## Sr2Pt4As2P(114) slab (I-4m2)
RPBE results
remark: on (114), next to Pt
transition-state energy for splitting H2 in RPBE: 0.13 eV
energy of H2's fragments side by side in RPBE: -0.28 eV